Computed values

Ag segregated at the Σ5 (310)[001] symmetric tilt grain boundary in fcc Rh, one Rh atom replaced by solute per 0.91 nm² of GB, 2.3 Å from the boundary plane by r²SCAN (remark: this method missed its lab check) -> segregation energy relative to a substitutional site in bulk Rh (negative = favorable segregation) -0.12 eV